DFT results

| compound | case | method | remark | Cl binding energy at fixed charge state q = 0 (free-atom reference, positive = bound) [eV] | binding energy (BE) relative to gas-phase atomic Cl (EF − E_VBM = 0 in Al0.25Ga0.75N, positive means bound) [eV] | energy released on binding a free Cl atom with the Fermi level in the middle of the Al0.25Ga0.75N band gap [eV] | energy gain on capture of a neutral Cl atom from vacuum (Fermi level at the Al0.25Ga0.75N conduction-band minimum, positive if exothermic) [eV] |
|---|---|---|---|---|---|---|---|
| a Ga dangling bond (backed by three N) with added Cl near the interface of SiO2 on the polar faces of Al0.25Ga0.75N | 0.6 Å into the Al0.25Ga0.75N from interface 1, the metal face, (0001), of Al0.25Ga0.75N against SiO2 | HSE06 | one site in one model; the site was built around H, so may be tight; a lower structure may be missing; the passivant doesn't stay bonded at the defect; the defect moves or rebonds away from this site; not checked against measurements | 3.69 | 0.61 | 2.47 | 3.69 |